1. antifluorite sodium selenide, under 1 GPa pressure: vdW-DF electron effective mass m* 0.26 m0